{"formula": "H_O (one H on an O site) in amorphous In-Ga-Zn oxide with In:Ga:Zn = 3:1:2", "xc": "HSE06 (relaxed in HSE06)", "remark": "a learned potential made the glass; not checked against measurements; leaves out levels buried in the valence band; some of its traps are shallow in r2SCAN, and may ionise in a larger cell", "standard deviation over sites of the filled Kohn-Sham defect level (charge -1) [eV]": 0.32}
{"formula": "zinc-blende BN", "case": "Ni-on-B substitution (NiB), in its lowest form at each charge", "xc": "DD-r²SCAN", "remark": "not checked against measurements", "transition level above valence band (0/-1) [eV]": 3.04, "pressure coefficient of the transition level's height above the valence band (0/-1) [meV/GPa]": 7, "pressure coefficient of the transition level's depth below the conduction band (0/-1) [meV/GPa]": -3}
{"formula": "AlN", "case": "P-on-Al substitution (PAl), charge -3, spin 1/2, about C1 symmetry, nucleus: Al with 4 N at 1.86 to 1.92 Å and 1 P at 2.55 Å, 2.55 Å from the atom with the most spin", "xc": "HSE06", "remark": "this charge is never the stable one", "quadrupole coupling eQVzz/h of ²⁷Al [MHz]": -4.10, "field-gradient asymmetry η": 0.68, "net spin on the atom (in its Voronoi cell) [electrons]": 0.018, "net s spin on the atom (in its PAW sphere) [electrons]": -0.001, "net p spin on the atom (in its PAW sphere) [electrons]": 0.001, "net d spin on the atom (in its PAW sphere) [electrons]": 0.005}
{"formula": "a free-standing (001) film of 6 cation layers cut from monoclinic (P21/c) Hf0.5Zr0.5O2", "case": "Hf and Zr in alternate planes, with 2 HF taken up on each face per 27 Å² cell", "xc": "r²SCAN+rVV10", "remark": "not checked against measurements; sensitive to the arrangement of H", "effective coordination number in cation layer 1 (counted from the face with the higher vacuum level)": 6.7, "effective coordination number in cation layer 2 (counted from the face with the higher vacuum level)": 6.8, "effective coordination number in cation layer 3 (counted from the face with the higher vacuum level)": 6.7, "effective coordination number in cation layer 4 (counted from the face with the higher vacuum level)": 6.7, "effective coordination number in cation layer 5 (counted from the face with the higher vacuum level)": 6.7, "effective coordination number in cation layer 6 (counted from the face with the higher vacuum level)": 6.7}
{"formula": "Ru(0001) surface with a monolayer of hydrogen adsorbed at fcc hollow sites", "case": "N atom (bonded to H, 2 C and Hf) of intact adsorbed Hf(NMe2)4, coverage 0.99 per nm²", "xc": "RPBE ΔSCF on r²SCAN+rVV10 geometries", "remark": "its lab check passed, but had no case like this; partly dissociated, with a bond stretched by over 18%; a bond of the surface opens", "core-level N 1s binding energy (from the Fermi level, calibrated to one measured line) [eV]": 399.28}
{"formula": "hydroxylated monoclinic HfO₂(001) surface (7.6 bridging OH/nm²)", "case": "Si atom (in C3H9Si; bonded to 3 C, and to O of the surface) of the adsorbed product of the step O-H* + SiMe3(NMe2) → O-SiMe3* + HNMe2, coverage 0.95 per nm²", "xc": "HSE06 ΔSCF on r²SCAN+rVV10 geometries", "remark": "not checked against measurements; the product may have lower forms", "core-level Si 2p3/2 binding-energy shift (relative to Si bonded to N and 3 C in gaseous SiMe3(NMe2)) [eV]": -0.24}
{"formula": "uncovered (111) face of rhodium", "case": "intact adsorbed iPrOH, coverage 1.01 per nm²", "xc": "r²SCAN on r²SCAN+rVV10 geometries", "work function with the adsorbate [eV]": 4.18}
{"formula": "Pt(111) with one Pt atom 2.3 Å below the surface replaced by Ge", "xc": "rev-vdW-DF2", "height of Ge above the clean surface's top atoms [Å]": -2.07, "displacement of Ge from the lattice site [Å]": 0.24, "distance from Ge to the nearest Pt [Å]": 2.63, "Bader charge of Ge [e]": 0.83, "largest displacement of a host atom [Å]": 0.06}
{"formula": "low-density amorphous structure of InGaZnO₄ at 5.53 grams per cubic centimetre", "case": "O atom (bonded to 2 Ga and 1 Zn; 2.57 Å from the defect) at interstitial H (charge -1; as H on metal; nearest metals Zn at 1.7 Å, Ga at 1.8 Å, Zn at 2.2 Å, Ga at 2.9 Å and Ga at 3.1 Å)", "xc": "r2SCAN", "remark": "such values missed their lab check; a learned potential made the glass; usually not the lowest form at this charge", "quadrupole coupling C_Q of ¹⁷O [MHz]": 4.34, "field-gradient asymmetry η": 0.46}
{"formula": "AlH(EtCp) adsorbed on Al/Ir-terminated IrAl(110)", "xc": "optB88-vdW//rev-vdW-DF2", "remark": "the same calculation in rev-vdW-DF2 missed its lab check", "formation energy (against Al(s), CH4(g) and H2(g)) [eV]": 4.30}
{"formula": "face-centred cubic aluminum (111) with a thin melt-quenched TaN cap layer", "case": "layer of 43 atoms per nm², mean of 2 samples, 111 Å² surface cell", "xc": "r²SCAN + Boltzmann transport", "remark": "this method missed its lab check; a learned potential made the layer", "diffuseness 1 - p of electron scattering (share of drift momentum lost, 0 if specular)": 0.947, "added resistivity times thickness per surface of a thick film [μΩ cm nm]": 8.97}
{"formula": "hydroxylated α-cristobalite SiO₂(101) (single silanols, 4.9 OH/nm²)", "case": "band of the antisymmetric Si-O stretch of O bonded to two Si (one mode per cell) at the reacting site after the step O-H* + SiMe3Cl → O-SiMe2Cl* + CH4, 1.6 nm² cell", "xc": "PBEsol", "remark": "such values missed their lab check in r2SCAN+rVV10; the product may have lower forms", "harmonic wavenumber [cm-1]": 1104}
{"formula": "wurtzite ZnO", "sg": "P63mc", "case": "Ti on Zn's site, charge +2, atom: O with 1 Ti at 1.84 Å and 3 Zn at 2.10 Å, 1.8 Å from the defect", "xc": "PBEsol ΔSCF on r²SCAN geometries", "remark": "such values missed their lab check", "core-level O 1s binding-energy shift (relative to the perfect crystal) [eV]": 1.48}
{"formula": "gaseous SiEt2Cl", "case": "name: chlorodiethylsilicon", "xc": "ωB97M-V//ωB97X-D3(BJ)", "adiabatic electron affinity [eV]": 1.69}
{"formula": "polar orthorhombic (Pca21) ZrO2 with Mg on 3.12% of the cation sites and Ta on 6.25% of the cation sites", "case": "stress-free, one quasi-random Zr29Ta2MgO64 cell", "xc": "r²SCAN+rVV10", "remark": "not checked against measurements", "lattice constant a [Å]": 5.260, "lattice constant b [Å]": 5.043, "lattice constant c [Å]": 5.071}
{"formula": "(001) facet of CuCl₂", "case": "reaction Cu* + CH3CN(g) → Cu(CH3CN)* at a top Cu atom (originally bonded to 4 Cl), 1.67 nm² cell", "xc": "RPBE//r²SCAN+rVV10", "remark": "not checked against measurements; a lower magnetic state may exist; a state may be metastable; another spin state is close in energy; includes a change of distant moments; its electronic state is in doubt", "reaction energy of the ligand's uptake [eV]": 0.31}
{"formula": "O vacancy near the interface of a-HfO₂ on ML WSe₂", "case": "6.3 Å into the amorphous HfO2 from interface 2, at a site bonded to 3 Hf, Fermi level at the VBM of monolayer WSe2, against O2 molecules", "xc": "r²SCAN+rVV10", "remark": "one site in one model; the defect moves or rebonds away from this site; not converged with the cell's size; a lower structure may be missing; not checked against measurements", "formation energy (charge +2) [eV]": 2.24}
{"formula": "reaction Ru(chd)* → Ru(cyclo[CH2CHCHCHCHCH])* + H* on Ru/Si-terminated CsCl-type RuSi(110)", "case": "chd: 1,3-cyclohexadiene", "xc": "rev-vdW-DF2", "remark": "the barrier may be too low, as DFT didn't follow the whole path", "C-H distance in the transition state (breaking bond) [Å]": 1.46, "magnitude of the transition state's imaginary frequency (rigid slab) [cm-1]": 645, "net Bader charge on the adsorbate in the transition state [e]": -0.01, "zero-point correction to the forward barrier [eV]": -0.14}
{"formula": "(224̄5)[11̄00] symmetric tilt grain boundary in hcp Hf", "xc": "r2SCAN", "remark": "not checked against measurements; may depend on the cell's size; the boundary is a wide layer", "work of separation to the crystal's plain, relaxed faces [J/m²]": 3.45}
{"formula": "anatase TiO2 with 4 Ta for Ti and 1 Ti vacancy in 16 formula units", "case": "lowest arrangement found, stress-free, space group P-4m2, the ideal anatase cell's axes a ≤ b", "xc": "PBEsol on r²SCAN+rVV10 geometries", "remark": "not checked against measurements", "mean Born effective charge of Ti along a [e]": 6.29, "mean Born effective charge of Ti along b [e]": 6.29, "mean Born effective charge of Ti along c [e]": 5.64, "mean Born effective charge of Ta along a [e]": 7.71, "mean Born effective charge of Ta along b [e]": 7.71, "mean Born effective charge of Ta along c [e]": 6.27}
{"formula": "bare TiSi₂(001) in the C54 phase", "case": "reaction [C6H6N]* + HfCl4 → Cl* + [C6H6N]HfCl3 at a full inhibitor layer of aniline (bound by aniline → C6H6N* + H*; 4.5 per nm²), 1.57 nm² cell", "xc": "optB88-vdW//r²SCAN+rVV10", "remark": "not checked against measurements; from a constrained structure, not a true saddle; the slab has a lower form", "transition-state energy (relative to the separated reactants) [eV]": 1.15, "activation barrier (from the adsorbed state) [eV]": 1.64}
{"formula": "Cl/Ag(111) with 10.4 Cl atoms nm⁻² adsorbed on the originally clean surface", "case": "0.86 nm² cell", "xc": "r²SCAN+rVV10", "remark": "a rebuilt layer, which a real surface needn't reach; this method missed its lab check on level shifts", "work function [eV]": 5.69, "change in work function from the unmodified surface [eV]": 1.19}
{"formula": "body-centered cubic W(100) with one adsorbed Al atom in each surface cell", "case": "161 Å² surface cell", "xc": "r2SCAN", "remark": "not checked against measurements; the bare face reconstructs in this cell", "fraction of reflected electrons that keep their in-plane wavevector": 0.75, "fraction of electrons reflected into another band": 0.36}
{"formula": "a-In-Zn-O (cation ratio In:Zn = 1:1)", "case": "O atom (bonded to 4 In; 3.98 Å from the defect) at an O vacancy (charge +2; the missing O was bonded to 3 In; nearest metals In at 1.9 Å, In at 2.1 Å, In at 2.6 Å, Zn at 2.9 Å and Zn at 3.3 Å)", "xc": "HSE06 on r²SCAN geometries", "remark": "such values missed their lab check; a learned potential made the glass", "quadrupole coupling C_Q of ¹⁷O [MHz]": 1.56}
{"formula": "SiH₂Cl₂/m-ZrO₂(1̄11) (clean surface)", "case": "coverage 0.75 per nm², intact", "xc": "RPA+rSE@PBEsol//r²SCAN+rVV10", "remark": "not checked against measurements; at best metastable, as a reacted form is lower in r2SCAN+rVV10", "adsorption energy (negative if bound) [eV]": -1.41}
{"formula": "anatase TiO₂", "sg": "I4₁/amd", "case": "Zr interstitial migration, path: the lowest for long-range travel, charge +4", "xc": "r2SCAN", "remark": "not checked against measurements", "lowest principal value of the saddle's elastic dipole less the ground state's orientation average (positive if it expands the crystal) [eV]": -15.0, "middle principal value of the saddle's elastic dipole less the ground state's orientation average (positive if it expands the crystal) [eV]": -2.9, "highest principal value of the saddle's elastic dipole less the ground state's orientation average (positive if it expands the crystal) [eV]": 6.5}
{"formula": "zircon-type HfSiO₄", "case": "Al-on-Si substitution (AlSi), charge 0, spin 1/2, about Cs symmetry, nucleus: Hf with 8 O at 2.05 to 2.29 Å, 2.2 Å from the atom with the most spin", "xc": "r²SCAN on HSE06 geometries", "remark": "a lower, rearranged state exists; the isotropic part lacks core polarization", "isotropic ¹⁷⁷Hf hyperfine coupling a [MHz]": -13.2, "axial ¹⁷⁷Hf hyperfine coupling b (A∥ = a + 2b) [MHz]": -0.69}
{"formula": "the product complex of the gas-phase abstraction RuOF4 + H → RuOF3 + HF", "case": "doublet", "xc": "PW6B95-D3(BJ)//ωB97X-D3(BJ)", "remark": "not checked against measurements", "enthalpy at 298 K relative to the separated reactants [kJ/mol]": -324.0}
{"formula": "Lu-substituted Al₀.₈₃Sc₀.₁₇N in the layered hexagonal phase, kept flat, with Lu at 16.7% cation-site occupancy", "case": "stress-free, one quasi-random Al32Sc8Lu8N48 cell", "xc": "r²SCAN+rVV10", "mean Bader charge of Al [e]": 2.50, "mean Bader charge of Lu [e]": 1.92, "mean Bader charge of Sc [e]": 1.89, "mean Bader charge of N [e]": -2.30}
{"formula": "Hf₀.₅Zr₀.₅O₂:Sr (3.12 cat%) in the monoclinic P21/c phase with compensating V_O on 1.56% of sites", "case": "clamped to the polar phase's (111) plane at +1% biaxial strain, in its own lowest orientation, one quasi-random Zr16Hf15SrO63 cell", "xc": "r²SCAN+rVV10", "effective coordination number of Sr": 5.8, "mean bond length of Sr [Å]": 2.413, "effective coordination number of Hf": 6.6, "mean bond length of Hf [Å]": 2.118, "effective coordination number of Zr": 6.5, "mean bond length of Zr [Å]": 2.131}
{"formula": "reactant complex for MoOCl₄(g) + Si(OH)₂(OSiH₃)₂(g) → MoO(OSi(OH)(OSiH₃)₂)Cl₃(g) + HCl(g)", "case": "singlet; second reactant: a molecular model of a geminal silanol; surface modeled: silica", "xc": "ωB97X-D3(BJ)", "entropy at 298 K and 1 bar relative to the separated reactants [J/(mol K)]": -194.6, "total Hirshfeld charge on the first reactant's atoms [e]": 0.00}
{"formula": "cubic BAs", "sg": "F4̄3m", "case": "Ga-on-B substitution (GaB), neutral, 1e20 defects/cm³, 300 K, relaxation-time approximation", "xc": "HSE06 (partly with r²SCAN force constants) + T-matrix and Boltzmann transport", "remark": "the same calculation in r2SCAN missed its lab check", "phonon frequency (below which 50% of the heat is carried) [THz]": 4.3, "phonon mean free path (below which 50% of the heat is carried) [nm]": 240}